Crystal & System & Functional & Remark & Result \\
\hline
amorphous InGaZnO4 & O atom (bonded to 2 In, 1 Ga and 1 Zn; 3.09 Å from the defect) at an O vacancy holding one H (charge +1; as H on metal; the missing O was bonded to 1 In, 1 Ga and 1 Zn; nearest metals Ga at 2.0 Å, Zn at 2.0 Å, In at 2.5 Å, Zn at 3.2 Å and In at 3.4 Å) & DFT-r2SCAN & such values missed their lab check; a learned potential made the glass & ¹⁷O quadrupole coupling constant (C_Q) -2.56 MHz; asymmetry parameter of the nuclear quadrupole interaction 0.37 \\
amorphous 2:1:1 indium-gallium-zinc oxide & O atom (bonded to 2 In, 1 Ga and 1 Zn; 3.76 Å from the defect) at interstitial H (charge -1; as H on metal; nearest metals Ga at 1.6 Å, In at 2.1 Å, Ga at 2.9 Å, Ga at 3.3 Å and Ga at 3.7 Å) & DFT-r2SCAN & such values missed their lab check; a learned potential made the glass; usually not the lowest form at this charge; includes a lasting rearrangement of the glass & ¹⁷O quadrupole coupling constant (C_Q) -2.02 MHz; asymmetry parameter of the nuclear quadrupole interaction 0.66 \\
amorphous In-Zn mixed oxide with a molar In-to-Zn ratio of 1:3 & O atom (bonded to 2 In and 2 Zn at 1.98 to 2.20 Å), no defects, quench #2 & DFT-r2SCAN & such values missed their lab check; a learned potential made the glass & ¹⁷O quadrupole coupling constant (C_Q) 1.35 MHz; asymmetry parameter of the nuclear quadrupole interaction 0.71 \\
amorphous In-Ga-Zn oxide (In:Ga:Zn = 2:1:2) & O atom (bonded to 1 In and 3 Zn at 1.90 to 2.52 Å), defect-free, quenched sample 4 & HSE06 on r2SCAN geometries & such values missed their lab check; a learned potential made the glass & ¹⁷O quadrupole coupling constant (C_Q) -2.85 MHz \\
amorphous Ga-Zn oxide (Ga:Zn = 5:1) & O atom (bonded to 2 Ga and 1 Zn; 3.67 Å from the defect) at an O vacancy holding one H (charge -1; as H on metal; the missing O was bonded to 3 Ga; nearest metals Ga at 1.3 Å, Ga at 2.0 Å, Ga at 2.4 Å, Ga at 3.0 Å and Ga at 3.5 Å) & DFT-r2SCAN & such values missed their lab check; a learned potential made the glass; metals trap two of the electrons, and in HSE06 such forms are almost never as stable as charge +1 & ¹⁷O quadrupole coupling constant (C_Q) 5.00 MHz; asymmetry parameter of the nuclear quadrupole interaction 0.14 \\
amorphous 5:1:6 indium-gallium-zinc oxide & O atom (neighbours Ga at 2.02 Å (which has 4 O), Zn at 2.03 Å (4 O), In at 2.14 Å (5 O), In at 2.15 Å (5 O); 2.39 Å from the defect) at an O vacancy (charge 0; the missing O was bonded to 1 In, 1 Ga and 2 Zn; nearest metals Ga at 1.7 Å, In at 1.8 Å, Zn at 1.9 Å, Zn at 2.8 Å and Zn at 2.9 Å) & HSE06 on r2SCAN geometries & such values missed their lab check; a learned potential made the glass & ¹⁷O quadrupole coupling constant (C_Q) 2.50 MHz; asymmetry parameter of the nuclear quadrupole interaction 0.79 \\
amorphous 10:1:1 indium-gallium-zinc oxide & O atom (bonded to 4 In; 3.60 Å from the defect) at interstitial H (charge +1; as a hydroxyl; nearest metals In at 2.5 Å, In at 2.6 Å, In at 2.6 Å, In at 2.9 Å and In at 3.1 Å) & HSE06 on r2SCAN geometries & such values missed their lab check; a learned potential made the glass & ¹⁷O quadrupole coupling constant (C_Q) -2.92 MHz \\
amorphous In-Ga mixed oxide with a molar In-to-Ga ratio of 1:1 & O atom (neighbours Ga at 1.90 Å (which has 5 O), In at 2.20 Å (5 O), In at 2.23 Å (6 O), In at 2.34 Å (5 O); 3.64 Å from the defect) at an O vacancy holding one H (charge -1; as H on metal; the missing O was bonded to 1 In and 2 Ga; nearest metals Ga at 1.9 Å, Ga at 2.0 Å, In at 2.2 Å, In at 3.1 Å and Ga at 3.2 Å) & DFT-r2SCAN & such values missed their lab check; a learned potential made the glass; it may ionize in a larger cell; metals trap two of the electrons, and in HSE06 such forms are almost never as stable as charge +1; the sign means little, as η is near 1 & ¹⁷O quadrupole coupling constant (C_Q) 1.55 MHz; asymmetry parameter of the nuclear quadrupole interaction 0.96 \\
amorphous Ga-Zn oxide (Ga:Zn = 1:1) & O atom (bonded to 1 Ga and 2 Zn; 3.10 Å from the defect) at an O vacancy holding one H (charge +1; as H on metal; the missing O was bonded to 2 Ga and 2 Zn; nearest metals Zn at 1.6 Å, Zn at 1.9 Å, Ga at 3.1 Å, Zn at 3.1 Å and Ga at 3.2 Å) & LAK on r2SCAN geometries & such values missed their lab check; a learned potential made the glass; includes a lasting rearrangement of the glass & ¹⁷O quadrupole coupling constant (C_Q) 3.79 MHz \\
amorphous 1:1:2 indium-gallium-zinc oxide & O atom (bonded to 1 Ga and 3 Zn; 2.99 Å from the defect) at an O vacancy (charge 0; the missing O was bonded to 1 In, 1 Ga and 2 Zn; nearest metals Zn at 1.6 Å, In at 1.9 Å, Zn at 2.3 Å, Ga at 2.5 Å and Zn at 3.2 Å) & HSE06 on r2SCAN geometries & such values missed their lab check; a learned potential made the glass; it may ionize in a larger cell; includes a lasting rearrangement of the glass & ¹⁷O quadrupole coupling constant (C_Q) -2.53 MHz \\
amorphous Ga-Zn mixed oxide with a molar Ga-to-Zn ratio of 2:1 & O atom (bonded to 3 Ga; 3.29 Å from the defect) at an O vacancy (charge +2; the missing O was bonded to 3 Ga; nearest metals Ga at 2.0 Å, Ga at 2.2 Å, Ga at 2.4 Å, Zn at 3.1 Å and Ga at 3.1 Å) & DFT-r2SCAN & such values missed their lab check; a learned potential made the glass & ¹⁷O quadrupole coupling constant (C_Q) 6.22 MHz; asymmetry parameter of the nuclear quadrupole interaction 0.28 \\
amorphous 1:3:2 indium-gallium-zinc oxide & O atom (bonded to 1 In, 1 Ga and 1 Zn; 2.77 Å from the defect) at an O vacancy holding one H (charge -1; as H on metal; the missing O was bonded to 1 Ga and 3 Zn; nearest metals Ga at 1.6 Å, Zn at 1.6 Å, Ga at 2.0 Å, Ga at 3.2 Å and Ga at 3.3 Å) & DFT-r2SCAN & such values missed their lab check; a learned potential made the glass; it may ionize in a larger cell; metals trap two of the electrons, and in HSE06 such forms are almost never as stable as charge +1 & ¹⁷O quadrupole coupling constant (C_Q) 4.01 MHz; asymmetry parameter of the nuclear quadrupole interaction 0.28 \\
amorphous 1:1:4 indium-gallium-zinc oxide & O atom (bonded to 1 In and 3 Zn; 3.05 Å from the defect) at interstitial H (charge -1; as a hydroxyl; nearest metals In at 2.5 Å, Zn at 2.7 Å, Zn at 2.7 Å, Zn at 2.7 Å and Zn at 2.7 Å) & HSE06 on r2SCAN geometries & such values missed their lab check; a learned potential made the glass; metals trap two of the electrons, and in HSE06 such forms are almost never as stable as charge +1; includes a lasting rearrangement of the glass & ¹⁷O quadrupole coupling constant (C_Q) 3.91 MHz \\
amorphous In-Zn mixed oxide with a molar In-to-Zn ratio of 1:5 & O atom (bonded to 1 In and 3 Zn; 3.26 Å from the defect) at an O vacancy (charge +2; the missing O was bonded to 2 In and 2 Zn; nearest metals In at 1.8 Å, Zn at 2.2 Å, Zn at 2.5 Å, In at 2.9 Å and Zn at 3.2 Å) & DFT-r2SCAN & such values missed their lab check; a learned potential made the glass & ¹⁷O quadrupole coupling constant (C_Q) 3.47 MHz; asymmetry parameter of the nuclear quadrupole interaction 0.51 \\
amorphous In-Ga mixed oxide with a molar In-to-Ga ratio of 3:1 & O atom (bonded to 3 In and 1 Ga at 1.82 to 2.28 Å), no defects, quench #2 & LAK on r2SCAN geometries & such values missed their lab check; a learned potential made the glass & ¹⁷O quadrupole coupling constant (C_Q) 2.56 MHz \\
amorphous 4:1:1 indium-gallium-zinc oxide & O atom (bonded to 3 In; 3.08 Å from the defect) at interstitial H (charge +1; as a hydroxyl; nearest metals In at 2.7 Å, In at 2.8 Å, In at 2.9 Å, In at 3.0 Å and In at 3.1 Å) & LAK on r2SCAN geometries & such values missed their lab check; a learned potential made the glass; includes a lasting rearrangement of the glass & ¹⁷O quadrupole coupling constant (C_Q) 4.40 MHz \\
amorphous 2:3:1 indium-gallium-zinc oxide & O atom (bonded to 2 In and 1 Zn; to 2 In, 1 Ga and 1 Zn without the defect; 2.61 Å from the defect) at an O vacancy holding one H (charge -1; as H on metal; the missing O was bonded to 2 In, 1 Ga and 1 Zn; nearest metals In at 1.5 Å, In at 1.8 Å, In at 2.6 Å, In at 2.8 Å and Ga at 3.4 Å) & LAK on r2SCAN geometries & such values missed their lab check; a learned potential made the glass; metals trap two of the electrons, and in HSE06 such forms are almost never as stable as charge +1 & ¹⁷O quadrupole coupling constant (C_Q) 4.25 MHz \\
amorphous In-Zn mixed oxide with a molar In-to-Zn ratio of 1:1 & O atom (bonded to 3 Zn at 1.93 to 1.97 Å), no defects, quench #1 & DFT-r2SCAN & such values missed their lab check; a learned potential made the glass & ¹⁷O quadrupole coupling constant (C_Q) 4.51 MHz; asymmetry parameter of the nuclear quadrupole interaction 0.56 \\
amorphous 3:1:2 indium-gallium-zinc oxide & O atom (bonded to 2 In and 2 Zn; 3.62 Å from the defect) at an O vacancy holding one H (charge +1; as H on metal; the missing O was bonded to 2 In, 1 Ga and 1 Zn; nearest metals In at 2.0 Å, In at 2.2 Å, Ga at 2.3 Å, Zn at 2.9 Å and Ga at 3.3 Å) & LAK on r2SCAN geometries & such values missed their lab check; a learned potential made the glass & ¹⁷O quadrupole coupling constant (C_Q) 2.40 MHz \\
amorphous In-Ga-Zn oxide (In:Ga:Zn = 3:1:1) & O atom (bonded to 3 In at 2.09 to 2.14 Å), defect-free, quenched sample 4 & r2SCAN with semicore states & such values missed their lab check; a learned potential made the glass & ¹⁷O quadrupole coupling constant (C_Q) 5.66 MHz \\
amorphous In2O3 (a-In2O3) & O atom (bonded to 3 In at 2.12 to 2.26 Å), no defects, quench #3 & r2SCAN with semicore states & such values missed their lab check; a learned potential made the glass; the sign means little, as η is near 1 & ¹⁷O quadrupole coupling constant (C_Q) 1.70 MHz \\
amorphous 1:3:6 indium-gallium-zinc oxide & O atom (bonded to 1 In, 1 Ga and 2 Zn; 2.99 Å from the defect) at interstitial H (charge -1; as H on metal; nearest metals Ga at 1.6 Å, Zn at 2.1 Å, In at 2.7 Å, Zn at 3.2 Å and Ga at 3.3 Å) & LAK on r2SCAN geometries & such values missed their lab check; a learned potential made the glass; usually not the lowest form at this charge; includes a lasting rearrangement of the glass & ¹⁷O quadrupole coupling constant (C_Q) -3.26 MHz \\
amorphous 4:2:3 indium-gallium-zinc oxide & O atom (bonded to 3 In and 1 Zn; 3.49 Å from the defect) at interstitial H (charge +1; as a hydroxyl; nearest metals Zn at 2.4 Å, In at 2.4 Å, In at 2.7 Å, In at 2.8 Å and In at 3.0 Å) & HSE06 on r2SCAN geometries & such values missed their lab check; a learned potential made the glass & ¹⁷O quadrupole coupling constant (C_Q) 3.39 MHz \\
amorphous 2:2:1 indium-gallium-zinc oxide & O atom (bonded to 3 In and 1 Ga at 1.88 to 2.48 Å), no defects, quench #5 & HSE06 on r2SCAN geometries & such values missed their lab check; a learned potential made the glass & ¹⁷O quadrupole coupling constant (C_Q) -3.80 MHz \\